First-principles data

monoclinic EuSiN2 [No. 14] | r²SCAN | density: 6.41 g/cm³ | cohesive energy: 5.49 eV/atom
tetragonal Mn3FeIr2 [No. 109] | r²SCAN | density: 12.49 g/cm³ | energy above competing phases: 45 meV/atom | cohesive energy: 5.08 eV/atom | states at Fermi level: 0.42 per eV per atom
PaUV [P63/mmc] | GGA-PBE (remark: metallic, and in good metals electrons carry most of the heat) | Debye mean of the sound speeds: 2.84 km/s | highest sound speed in any direction: 4.84 km/s | lowest sound speed in any direction: 2.17 km/s | acoustic impedance of a polycrystal: 64.8 MRayl | least lattice thermal conductivity at 300 K by Cahill's model: 0.70 W/(m K)
orthorhombic Cs2NiO3 [No. 63] | r2SCAN+U | volume: 19.0 Å³ per atom
rhombohedral Rb2Zn2W3O12 [No. 146] | HSE | computed least direct gap: 5.76 eV
triclinic Li3Ti4O9 [No. 1], no spin | r²SCAN | volume: 10.3 Å³ per atom
tetragonal Gd2LuAu2 [No. 127] | r²SCAN | formation energy: -0.72 eV per atom
hexagonal K2NaSb [No. 194] | r2SCAN+rVV10 | density: 2.51 g/cm³ | energy above competing phases: -12 meV/atom | cohesive energy: 2.02 eV/atom